Computed values

formula; symmetry; case; experimental value; method; remark; result
MgTlBiCl₆; P312; +1.2% (11-20) biaxial strain; -; N12; -; "average ε∞ 3.244; n_avg (long-wavelength limit, mean over directions) 1.801"
LaInS₃; Pnma; -; -; DFT-PBEsol; -; "average ε∞ 8.684; n_avg (long-wavelength limit, mean over directions) 2.947"
K₆B₂Sb₃As; P1; -; -; DFT-r2SCAN; -; "average ε∞ 4.825; n_avg (long-wavelength limit, mean over directions) 2.196"
BaZrO₃; I4/mcm; -; BaZrO3 (Pm-3m): electronic permittivity = 4; DFT-r2SCAN; -; "average ε∞ 4.483; n_avg (long-wavelength limit, mean over directions) 2.117; Δn (ne − no) 0.001"
Al5Ga3O12; P1; -; -; r2SCAN+D4; -; "average ε∞ 3.556; n_avg (long-wavelength limit, mean over directions) 1.886"
Ca₂SF₂; I4/mmm; -; -; DFT-r2SCAN; -; "average ε∞ 3.608; n_avg (long-wavelength limit, mean over directions) 1.899; Δn (ne − no) -0.157"
LuAl₃O₆; R3; -; -; DFT-PBEsol; -; "average ε∞ 3.724; n_avg (long-wavelength limit, mean over directions) 1.930; Δn (ne − no) -0.036"
Au3VSSe3; R3m; -; -; DFT-PBEsol; doubtful; "average ε∞ 10.14; n_avg (long-wavelength limit, mean over directions) 3.184"
LiZnH₃; R-3c; -; -; DFT-PBEsol; -; "average ε∞ 4.937; n_avg (long-wavelength limit, mean over directions) 2.222; Δn (ne − no) -0.072"
Cd₂MgZnS₂Se₂; Pm; -; -; r2SCAN+D3(BJ); -; "average ε∞ 5.359; n_avg (long-wavelength limit, mean over directions) 2.315"
AgAuAl₂S₄; I-4; -; -; N12; -; "average ε∞ 6.091; n_avg (long-wavelength limit, mean over directions) 2.468"
BaAlGaO₄; Cc; -; -; DFT-PBEsol; -; "average ε∞ 3.267; n_avg (long-wavelength limit, mean over directions) 1.807"
Cd2Mg2STeSe2; Amm2; -; -; DFT-r2SCAN; -; "average ε∞ 5.315; n_avg (long-wavelength limit, mean over directions) 2.305"
ordered Cd₀.₂Zn₀.₈Te; P3m1; +2% (0001) biaxial strain; -; DFT-PBEsol; doubtful; "average ε∞ 8.890; n_avg (long-wavelength limit, mean over directions) 2.982"
Cu3As; Pm-3m; -; -; DFT-PBEsol; doubtful; "average ε∞ 8.628; n_avg (long-wavelength limit, mean over directions) 2.937"
Cs₂SnCl₄I₂; I4/mmm; -; -; DFT-r2SCAN; -; "average ε∞ 3.181; n_avg (long-wavelength limit, mean over directions) 1.784"
Mg₂Zn₂STeSe₂; Pmm2; -; -; DFT-PBEsol; doubtful; "average ε∞ 6.179; n_avg (long-wavelength limit, mean over directions) 2.486"
InAl2N3; P3m1; +2.25% biaxial strain in the (10-10) plane, other dimensions held; -; r2SCAN+D4; doubtful; "average ε∞ 5.310; n_avg (long-wavelength limit, mean over directions) 2.304"
Ba4RhAsBrCl; P2/m; +1% uniaxial strain along [010]; -; DFT-r2SCAN; doubtful; "average ε∞ 6.399; n_avg (long-wavelength limit, mean over directions) 2.530"
Ba₄SbICl₄; Cm; -; -; DFT-PBEsol; doubtful: differences from other cells or methods may come from unequal k-meshes, smearings or other settings; average ε∞ 4.368
LiHg2BSe4; I-4; -; -; DFT-r2SCAN; doubtful; "average ε∞ 8.422; n_avg (long-wavelength limit, mean over directions) 2.902"
Li2ZnGeTe4; I-4; -; -; DFT-PBEsol; doubtful; "average ε∞ 8.250; n_avg (long-wavelength limit, mean over directions) 2.872"
CsRbKP; F-43m; -; -; DFT-PBEsol; doubtful; "average ε∞ 7.301; n_avg (long-wavelength limit, mean over directions) 2.702"
Sr3CaPb2Sn2O12; P1; -; -; DFT-r2SCAN; -; "average ε∞ 4.769; n_avg (long-wavelength limit, mean over directions) 2.184"